Computed values

HSE06 hybrid DFT predicts that substitutional carbon on the oxygen site in cubic Cu₂O (Pn3̄m, cubic) has a lowest thermodynamically stable charge state of -2 e.

r2SCAN with HSE06 band edges predicts that interstitial Mn in ZnInGaO4 (R3m) (remark: a lower state may be missing; a further charge may be stable) has a lowest thermodynamically stable charge state of 1 e.

r2SCAN with HSE06 band edges gives substitutional platinum on the titanium site in anatase (TiO₂) a lowest thermodynamically stable charge state of -2 e.

HSE06 hybrid DFT predicts that substitutional fluorine on the sulfur site in 3R-MoS₂ (R3m, rhombohedral) (lattice site of multiplicity 3 and Wyckoff letter a, bonded to 3 Mo, bond lengths averaging 2.40 Å) (remark: a charge may not be stable; this method missed its lab check) has a lowest thermodynamically stable charge state of -1 e.

HSE06 hybrid DFT predicts that substitutional phosphorus on the oxygen site in α-Al₂O₃ (R3̄c, rhombohedral) (remark: not checked against measurements) has a lowest thermodynamically stable charge state of -1 e.

DD-RSH-CAM predicts that Au on Si's site in 4H-SiC (P63mc) (on the 2b site with 4 C neighbours at a mean 1.89 Å) has a lowest thermodynamically stable charge state of -3 e.

HSE06 hybrid DFT predicts that substitutional cobalt on the germanium site in zinc blende Ge₀.₅Si₀.₅ (remark: a charge may not be stable; this method missed its lab check) has a lowest thermodynamically stable charge state of -2 e.

DD-RSH-CAM gives Pt on Ga's site in beta-Ga2O3 (C2/m) (on the 4i site with 6 O neighbours at a mean 2.00 Å) (remark: a lower state may be missing; a further charge may be stable) a lowest thermodynamically stable charge state of -1 e.

DD-RSH-CAM predicts that an interstitial chromium atom in trigonal Te (remark: a lower state may be missing; a further charge may be stable; this method missed its lab check) has a lowest thermodynamically stable charge state of 0.00 e.

DD-RSH-CAM predicts that substitutional tantalum on the aluminum site in monoclinic ordered Sc₀.₁₂₅Al₀.₈₇₅N (Cm, monoclinic) (alloy with ordered site occupancy, 2a crystallographic site with 4 adjacent nitrogen atoms, 1.91 Å away on average) (remark: a charge may not be stable) has a lowest thermodynamically stable charge state of -2 e.

r2SCAN+rVV10 with HSE06 band edges gives an interstitial nickel atom in AlSb (remark: a lower state may be missing; a charge may not be stable) a lowest thermodynamically stable charge state of -2 e.

r2SCAN with HSE06 band edges predicts that substitutional platinum on the gallium site in GaAs (remark: a charge may not be stable; a further charge may be stable) has a lowest thermodynamically stable charge state of -2 e.

HSE06 hybrid DFT predicts that an interstitial fluorine atom in rutile SnO₂ (remark: a lower state may be missing; a further charge may be stable; this method missed its lab check) has a lowest thermodynamically stable charge state of -1 e.

HSE06 hybrid DFT predicts that an interstitial boron atom in cubic ordered In₀.₇₅Al₀.₂₅As (P4̄3m, cubic) (ordered alloy) (remark: a lower state may be missing; this method missed its lab check) has a lowest thermodynamically stable charge state of 0.00 e.

DD-RSH-CAM gives substitutional antimony on the silicon site in orthorhombic Si₂ON₂ (Cmc2₁, orthorhombic) (remark: the carriers may be the host's own; a charge may not be stable; this method missed its lab check) a lowest thermodynamically stable charge state of -5 e.

HSE06 hybrid DFT gives substitutional cadmium on the germanium site in tetragonal ordered Ge₀.₂₅Si₀.₇₅ (P4̄m2, tetragonal) (ordered alloy) (remark: a charge may not be stable; a further charge may be stable; this method missed its lab check) a lowest thermodynamically stable charge state of -2 e.

HSE06 hybrid DFT predicts that substitutional tungsten on the yttrium site in bixbyite Y₂O₃ (lattice site of multiplicity 8 and Wyckoff letter a, bonded to 6 O, bond lengths averaging 2.28 Å) (remark: a charge may not be stable; the carriers may be the host's own) has a lowest thermodynamically stable charge state of -1 e.

DD-RSH-CAM gives an interstitial chlorine atom in zinc blende BP (F4̄3m, cubic) (remark: a lower state may be missing; a charge may not be stable; this method missed its lab check) a lowest thermodynamically stable charge state of -1 e.

DD-RSH-CAM gives substitutional germanium on the selenium site in gamma-InSe (R3m, rhombohedral) (lattice site of multiplicity 3 and Wyckoff letter a, bonded to 3 In, bond lengths averaging 2.65 Å) (remark: a further charge may be stable; a charge may not be stable) a lowest thermodynamically stable charge state of -2 e.

DD-RSH-CAM predicts that an interstitial tungsten atom in monoclinic B₄C (Cm, monoclinic) (remark: a lower state may be missing; a charge may not be stable; this method missed its lab check) has a lowest thermodynamically stable charge state of -3 e.

r2SCAN with HSE06 band edges gives substitutional phosphorus on the nitrogen site in beta-Si₃N₄ (6h site, CN = 3 (Si), d_avg = 1.74 Å) (remark: a further charge may be stable) a lowest thermodynamically stable charge state of -2 e.

r2SCAN with HSE06 band edges predicts that substitutional copper on the zirconium site in monoclinic ZrO₂ (P2₁/c, monoclinic) (remark: this method missed its lab check) has a lowest thermodynamically stable charge state of -3 e.

HSE06 hybrid DFT gives substitutional magnesium on the zirconium site in triclinic ordered Hf₀.₅Zr₀.₅O₂ (P1̄, triclinic) (ordered alloy) a lowest thermodynamically stable charge state of -2 e.

DD-RSH-CAM gives an interstitial nitrogen atom in rhombohedral GeTe (remark: a charge may not be stable; a lower state may be missing; a further charge may be stable; this method missed its lab check) a lowest thermodynamically stable charge state of -3 e.